DFT results

We ran PBEsol+D3(BJ) on rhombohedral BaS2O6 in R3 and found that its volume is 19 Å³/atom.

We ran MACE-MPA-0 (machine-learned potential) on tetragonal In2BaO2 in I4_1/amd and found that its volume is 23 Å³/atom.

We ran PET-OMat-S (machine-learned potential) on orthorhombic NiHfZrSi3 in Amm2 and found that its volume is 16 Å³/atom.

When Cd2Zn3Se4Te in Imm2 is calculated with vdW-DF-C09, the volume is 26 Å³/atom.

We ran DFT (r2SCAN) on monoclinic Sn6Se2TeS3 in C2 (remark: doubtful: the cells may differ in a second way, such as a distortion that only some of them made, so their differences needn't come from the stated change) and found that its volume is 27 Å³/atom.

When TaMoGe2Si2 in C2/m is calculated with hybrid DFT (HSE06), the volume is 15 Å³/atom.

When θ-MnN in I4/mmm (+0.8% biaxial strain in the (001) plane) is calculated with DFT (r2SCAN), the volume is 9 Å³/atom.

When CuPt in Pmma is calculated with EAM (force field), the volume is 13 Å³/atom.

We ran hybrid DFT (HSE06) on monoclinic AlAg2SrGe in C2 and found that its volume is 22 Å³/atom.

We ran DFT (r2SCAN) on Co2Ni2GeSi in P4mm and found that its volume is 12 Å³/atom.

We ran r2SCAN+D3(BJ)-ATM on hexagonal Zn2Sc in P-62m and found that its volume is 17 Å³/atom.

When trigonal Sn2GeSi9 in P3m1 (+2.4% uniaxial strain along [0001]) is calculated with SevenNet-l3i5 (machine-learned potential), the volume is 23 Å³/atom.

We ran HSEsol on rhombohedral Lu4S in R-3m and found that its volume is 26 Å³/atom.

When monoclinic GaAl3Ta4B4 in Cm is calculated with MACE-MPA-0 (machine-learned potential), the volume is 13 Å³/atom.

We ran DFT (r2SCAN) on monoclinic BiAgO2 in P2_1/m and found that its volume is 18 Å³/atom.

We ran DFT (PBEsol) on Y2ZrC2N in C2/m and found that its volume is 14 Å³/atom.

When hexagonal MoN2 in P-6m2 (at 10 GPa) is calculated with PET-MAD-S 1.6 (machine-learned potential), the volume is 9 Å³/atom.

We ran r2SCAN+SOC on trigonal B3PAsSb in P3m1 and found that its volume is 14 Å³/atom.

We ran hybrid DFT (HSE06) on CaAu4ZnIn in I-4m2 and found that its volume is 20 Å³/atom.

We ran CHGNet 0.3.0 (machine-learned potential) on rhombohedral ordered In0.2Ga0.8Sb in R3m (-1.2% biaxial strain in the (0001) plane) and found that its volume is 31 Å³/atom.

We ran DFT (PBEsol) on orthorhombic Ag2GeSe2Te in Imm2 and found that its volume is 27 Å³/atom.

We ran r2SCAN+rVV10 on Rh2PtInB in P4/mmm and found that its volume is 14 Å³/atom.

When LiSi2P3 in Imm2 is calculated with SCAN+rVV10, the volume is 19 Å³/atom.

When rhombohedral Sr4N2BrI in R-3m is calculated with PET-OMat-S (machine-learned potential), the volume is 26 Å³/atom.